Calculated properties

Crystal  Space group  Case  Method  γ_surf [J m⁻²]
TiAl (010) surface  #51  5.8-Å-thick slab  DFT (PBEsol)  1.8
V4FeGe3 (100) surface  #140  9.4-Å-thick slab  MACE-MPA-0 (machine-learned potential)  2.3